Calculated properties

At the transition-state theory on r2SCAN+rVV10 level, tricarbonyl(1,3-cyclohexadiene)ruthenium adsorbed on amorphous Si3N4 with 4.3 NH2 and 4.3 NH per nm² (1.16 nm² cell) (remark: not checked against measurements; one patch of a glass that a learned potential made; the slab has a lower form) shows an Arrhenius desorption activation energy of the intact molecule at 250 °C of 0.69 eV, a lg(A/s⁻¹) for desorption of the undissociated molecule, T = 250 °C of 17.8, a log10[k<sub>des</sub>,mol (s⁻¹)] at 150 °C of 9.5, a log10[k<sub>des</sub>,mol (s⁻¹)] at 250 °C of 11.1, a log10[k<sub>des</sub>,mol (s⁻¹)] at 350 °C of 12.2 and a log10[k<sub>des</sub>,mol (s⁻¹)] at 450 °C of 12.9.
At the r2SCAN+rVV10 level, GaEt3 adsorbed on Si0.5Ge0.5(100), with OH on each dimer's Si and H on its Ge, on alternate sides of the row (coverage 0.82 per nm², intact) (remark: one random arrangement of the alloy) shows an E<sub>def</sub>,surf of 0.08 eV, an E<sub>def</sub>(adsorbate) of 0.17 eV, an adsorbate-slab interaction energy, excluding deformation energies of -1.34 eV and an E<sub>ads</sub>,nl (nonlocal dispersion part of the adsorption energy) of -0.44 eV.
According to r2SCAN with half a core hole, an O atom (neighbours In at 2.00 Å (which has 5 O), In at 2.07 Å (5 O), In at 2.10 Å (6 O)) in amorphous In-Ga oxide (In:Ga = 3:1) (defect-free, quenched sample 2, 1 eV broadening, energy scale calibrated to ZnO's measured peak) (remark: not checked against measurements; a learned potential made the glass) has an O K-edge absorption cross section at the 1st of 2 peaks of 1.02 Mb and an absolute height of the 2nd of 2 peaks in the oxygen K-edge absorption spectrum of 1.09 Mb.
At the PBEsol + Boltzmann transport with a constant relaxation time level, MgCu<sub>2</sub> (Fd-3m, no. 227) (r2SCAN structure) (remark: the same calculation in r2SCAN missed its lab check on Hall coefficients for a constant mean free path) shows a weak-field ordinary Hall coefficient at 295 K of -1.39 ×10⁻¹⁰ m³/C.
At the a collision-limit estimate on ωB97M(2)//PBE0-D3(BJ) level, the gas-phase reaction SiH3Ph → SiH3 + Ph (remark: not checked against measurements) shows a common logarithm of an upper bound on the high-pressure-limit rate constant in s⁻¹ at 200 °C of -26.9, a common logarithm of an upper bound on the high-pressure-limit rate constant in s⁻¹ at 300 °C of -18.9 and a common logarithm of an upper bound on the high-pressure-limit rate constant in s⁻¹ at 400 °C of -13.3.
According to r²SCAN, the Σ3 (112)[1-10] symmetric tilt grain boundary in bcc W (remark: this method missed its lab check) has a σ<sub>GB</sub> (grain boundary energy) of 0.831 J/m^2 and an excess volume normalized by grain boundary area of 0.09 angstrom.
At the r2SCAN-D4//ωB97X-D3(BJ) level, the gas-phase dissociation SiMeF3 → SiF3 + CH3 (remark: not checked against measurements) shows an energy required to break the bond at T = 0 K of 4.05 eV.
According to optB88-vdW//r2SCAN+rVV10, H2O adsorbed on a full inhibitor layer of butylphosphonic acid (bound by BuPO3H2 → PC4H10O3* + ½ H2; 5.7 per nm²) on pristine Ru(0001) (1.57 nm² cell) (remark: r2SCAN+rVV10 missed its lab check on layers' densities and losses; includes a rearrangement of the surface) has an energy change on adsorption of the intact molecule (negative if bound) of -0.57 eV.
According to binary-encounter-Bethe (BEB) theory on Hartree-Fock orbitals with an ωB97M-V threshold, gaseous PbF (name: lead monofluoride) (remark: not checked against measurements; too low, as an outer core shell is left out) has a maximum total electron ionization cross section σ<sub>max</sub> of 4.87 Å² and an incident electron energy at maximum ionization cross section of 68 eV.
According to DD-r2SCAN, Si-site Ir (Ir<sub>Si</sub>) in α-quartz SiO<sub>2</sub> (P3<sub>2</sub>21, no. 154) (net spin 2 μB at charge -3 and 1 μB at charge -4) (remark: the spin is unsure; an unsure charge correction; such barriers missed their lab check, and real ones can be far lower) has a classical electron capture barrier at charge -3 from the configuration coordinate diagram of 0.01 eV and a ΔE<sub>b</sub> for e⁻ capture (Marcus), initial charge state -3 of 0.01 eV.
At the DD-r2SCAN level, Sc on Hf's site next to interstitial H in monoclinic HfO2 (P21/c) (net spin 1 μB at charge -1 and 0 μB at charge -2) (remark: one charge is never the lowest (negative U); the pair isn't bound at some charges; the host also self-traps holes; such values missed their lab check) shows a vertical transition energy for radiative hole capture, initial charge state -2 of 1.64 eV.
According to r2SCAN+rVV10, a capacitor at V = 0 (film: wurtzite AlN (0001), both electrodes: TiN (111) with Ti termination) (10 cation planes thick, rock-salt TiN strained to fit the film, abrupt single-domain model) (remark: not checked against measurements; sensitive to spin) has a displacement field D in the middle of the film of 136.7 μC/cm².
At the r²SCAN level, a Ga atom (bonded to 4 O at 1.82 to 1.92 Å) in a-Ga-Zn-O (cation ratio Ga:Zn = 1:2) (defect-free, quenched sample 1) (remark: such values missed their lab check; a learned potential made the glass) shows a ⁷¹Ga quadrupolar coupling constant C_Q of 15.9 MHz and an asymmetry η<sub>Q</sub> of the quadrupole coupling tensor of 0.68.
At the harmonic transition-state theory on RPBE//rev-vdW-DF2 level, *SiH<sub>2</sub>OCH<sub>3</sub> → *CH<sub>3</sub>O + *SiH<sub>2</sub> on the Si-terminated (10-12) facet of NbSi<sub>2</sub> shows a log10 k<sub>b</sub> (s⁻¹ per site, unit coverages) at 300 °C of 8.0.
According to r2SCAN-D4//ωB97X-D3(BJ), ScBr<sub>3</sub> + AlH(CH<sub>3</sub>)<sub>2</sub> → ScHBr<sub>2</sub> + Al(CH<sub>3</sub>)<sub>2</sub>Br (gas-phase ligand exchange) (remark: not checked against measurements) has a ΔH<sub>rxn</sub> at 298 K of 55.8 kJ/mol.
At the B2GP-PLYP-D3(BJ)//ωB97X-D3(BJ) level, the gas-phase dissociative ionization e⁻ + GaCl2(dmae) → GaCl2 + dmae⁺ (rearranged) + 2 e⁻ (dmae: 2-dimethylaminoethoxo) (remark: not checked against measurements) shows a thermodynamic threshold energy at 0 K of 9.74 eV.
According to rev-vdW-DF2, C2H5 adsorbed on Si-terminated NiSi2(111) has a sum of net atomic Bader charges over the adsorbate of -0.60 e, a ΔΦ<sub>ads</sub> at an area of 1.15 nm² per adsorbate of -0.21 eV and a harmonic ν<sub>max</sub> of the adsorbate of 2993 1/cm.
According to r²SCAN, an In atom (neighbours O at 2.06, 2.12, 2.17, 2.20, 2.35 and 2.43 Å; nearest metal In at 3.25 Å; 5.93 Å from the defect) at an O vacancy holding one H (charge 0; as H on metal; the missing O was bonded to 4 In; nearest metals In at 1.9 Å, In at 2.3 Å, Zn at 2.6 Å, In at 2.8 Å and In at 2.9 Å) in amorphous indium gallium zinc oxide with an atomic ratio of In:Ga:Zn = 10:1:1 (remark: a learned potential made the glass; it may ionize in a larger cell; this form is never the stable one in HSE06) has a s-channel spin population in the atom's projector augmented-wave sphere of 0.004 electrons, a p spin population ρ<sub>p</sub> inside the atom's PAW sphere of 0.002 electrons and a spin-up minus spin-down d occupation in the atom's PAW sphere of 0.001 electrons.
According to B2GP-PLYP-D3(BJ)//ωB97X-D3(BJ), gaseous MoCl4(NEt2)⁻ (triplet, anion of: tetrachloro(diethylamido)molybdenum) (remark: the singlet is spin-contaminated, so the true gap is probably about twice this) has an E<sub>el</sub>(S = 0) − E<sub>el</sub>(S = 1) of 0.38 eV.
At the r2SCAN with HSE06 band edges level, a P interstitial defect (P<sub>i</sub>) in bixbyite In<sub>2</sub>O<sub>3</sub> (with the pure elements as reservoirs) (remark: a lower state may be missing; an unsure finite-size correction; not checked against measurements) shows a defect formation energy at mid-gap of -2.70 eV and a preferred defect charge q with the electron chemical potential at mid-gap of 5 e.
According to PBEsol, LuAg<sub>2</sub> (I4/mmm, no. 139) (r2SCAN structure) has a Sharvin conductance per unit area through the (001) plane of 0.436 ×10¹⁵ S/m², a Sharvin conductance per unit area through the (100) plane of 0.463 ×10¹⁵ S/m², a Sharvin conductance per unit area through the (110) plane of 0.499 ×10¹⁵ S/m², a Sharvin conductance per unit area through the (101) plane of 0.473 ×10¹⁵ S/m² and a Sharvin conductance per unit area through the (111) plane of 0.491 ×10¹⁵ S/m².
According to r²SCAN, an O atom (bonded to 2 In and 2 Zn; 3.14 Å from the defect) at an O vacancy holding one H (charge +1; as H on metal; the missing O was bonded to 1 In, 1 Ga and 2 Zn; nearest metals Zn at 2.0 Å, Zn at 2.0 Å, In at 2.5 Å, Ga at 2.9 Å and Ga at 3.2 Å) in amorphous indium gallium zinc oxide with an atomic ratio of In:Ga:Zn = 3:1:2 (remark: such values missed their lab check; a learned potential made the glass) has a ¹⁷O quadrupole coupling C_Q (eQV_zz/h) of -1.90 MHz and an asymmetry η<sub>Q</sub> of the quadrupole coupling tensor of 0.49.
At the RPBE level, one Cu adatom on Cu(100) with substitutional Pd at x = 0.25 in the first atomic layer (remark: the same calculation in r2SCAN+rVV10 missed its lab check on metal adatoms; the added element's arrangement is assumed) shows an E<sub>ad</sub>, free-atom reference (negative for exothermic adsorption) of -2.498 eV.
At the r²SCAN level, a Zn atom (bonded to 4 O; to 5 O without the defect; 3.58 Å from the defect) at interstitial H (charge -1; as a hydroxyl; nearest metals Ga at 2.3 Å, Zn at 2.4 Å, Zn at 2.7 Å, Ga at 2.8 Å and In at 2.9 Å) in underdense amorphous InGaZnO<sub>4</sub> of density 5.53 g/cm³ (remark: such values missed their lab check; a learned potential made the glass; metals trap two of the electrons, and in HSE06 such forms are almost never as stable as charge +1) shows a C_Q(⁶⁷Zn) of -18.7 MHz and an asymmetry η<sub>Q</sub> of the quadrupole coupling tensor of 0.18.
According to optB88-vdW//rev-vdW-DF2, the reaction ScCl* → Sc* + Cl* on Al/Sc-terminated Al3Sc(111) precovered with 12.1 N per nm² (1.16 nm² cell) (remark: the same calculation in rev-vdW-DF2 missed its lab check on clean surfaces' barriers; the surface itself rearranges; the layer rearranges into a higher form than its reference, and a lower one may exist; the layer rearranges into a lower form than its reference; the layer has a lower arrangement that the search missed; the barrier may be too high, as the path starts above the reactants' lowest state; may include a further rebuilding of the surface) has an activation barrier for the back reaction starting from separately adsorbed products of 0.88 eV.
According to transition-state theory on HSE06-D3(BJ)//r2SCAN+rVV10, the reaction C2H5O* → C2H4O + H* at a full inhibitor layer of ethanol (bound by EtOH + OH* → C2H5O* + H2O; 3.4 per nm²) on amorphous WO3 with 4.1 OH per nm² (a model of tungsten's native oxide) (1.46 nm² cell) (remark: r2SCAN+rVV10 missed its lab check on layers' densities and losses; its electronic state is in doubt; may be too low, as electrons probably enter the slab's coarsely sampled conduction band; one patch of a glass that a learned potential made; the loss may only thin the layer; with estimated vibrations) has a base-10 logarithm of the per-site net rate in s⁻¹ at 150 °C, assuming no competing reactions of -16.6, a base-10 logarithm of the per-site net rate in s⁻¹ at 250 °C, assuming no competing reactions of -10.3, a base-10 logarithm of the per-site net rate in s⁻¹ at 350 °C, assuming no competing reactions of -6.1 and a base-10 logarithm of the per-site net rate in s⁻¹ at 450 °C, assuming no competing reactions of -3.2.
According to CCSD(T)//ωB97X-D3(BJ), gaseous HfCl3(SMe) (name: trichloro(methanethiolato)hafnium) (remark: not checked against measurements) has an ionisation energy (vertical) of 9.87 eV, an AIE of 9.30 eV, a vertical electron affinity of 0.42 eV, an adiabatic electron affinity of 1.01 eV and a negative-ion vertical detachment energy of 1.84 eV.
At the ωB97M-V//ωB97X-D3(BJ) level, gas-phase fragmentation of the SbO<sub>2</sub>Br⁻ anion to O⁻ and neutral SbOBr (remark: not checked against measurements) shows a ΔE<sub>diss</sub>(0 K) of 4.12 eV.
According to PBEsol, interfacial F in the Cu(111)/N-TiN(111) coincidence interface (N-terminated TiN) (one solute atom per 0.66 nm², matched at 4:3 surface cells, rotated by 30°, TiN strained by -2.4% and -2.4%) (remark: the same calculation in r2SCAN missed its lab check; an idealized interface, with no sites tried inside the TiN) has a Rice-Wang ΔW<sub>sep</sub> per solute, solute retained on the cleaved TiN surface (< 0 embrittling) of -2.50 eV.
At the scalar-relativistic r2SCAN level, a pair of neutral B and Os atoms in vacuum (lowest electronic state found) shows an energy spacing of the two most stable electronic configurations identified at an interatomic distance of 0.2 Å of 0.78 eV, an energy spacing of the two most stable electronic configurations identified at an interatomic distance of 0.25 Å of 0.87 eV, an energy spacing of the two most stable electronic configurations identified at an interatomic distance of 1 Å of 0.30 eV, an energy spacing of the two most stable electronic configurations identified at an interatomic distance of 1.2 Å of 0.74 eV, an energy spacing of the two most stable electronic configurations identified at an interatomic distance of 1.3 Å of 0.38 eV and an energy spacing of the two most stable electronic configurations identified at an interatomic distance of 1.4 Å of 0.10 eV.
At the ωB97X-D3(BJ) level, gaseous RhH2(OH)(CO)3 (remark: a species has a lower, rearranged form) shows a dipole moment of 2.64 D.
According to binary-encounter-Bethe (BEB) theory on Hartree-Fock orbitals with an ωB97M-V threshold, gaseous RhCp(CO)(py) (name: carbonyl(cyclopentadienyl)(pyridine)rhodium) (remark: not checked against measurements; Hartree-Fock's electronic state may differ from DFT's) has a Maxwellian electron-impact ionization rate coefficient at T<sub>e</sub> = 2 eV of 2e-15 m³/s, a Maxwellian electron-impact ionization rate coefficient at T<sub>e</sub> = 3 eV of 1e-14 m³/s, a Maxwellian electron-impact ionization rate coefficient at T<sub>e</sub> = 5 eV of 5e-14 m³/s and a Maxwellian electron-impact ionization rate coefficient at T<sub>e</sub> = 10 eV of 2.3e-13 m³/s.